Calculated properties

Task: estimate the rev-vdW-DF2 result for Ti(CH3)2Cp adsorbed on Si-terminated C49-TiSi2(021) (axes a < c < b).
Answer: nearest-neighbour Ti_ads–Si_surf distance 2.57 angstrom, nearest-neighbour C_ads–Si_surf distance 1.96 angstrom, maximum Ti–C bond distance in the adsorbate 2.57 angstrom and intra-adsorbate C–C bond length 1.42 angstrom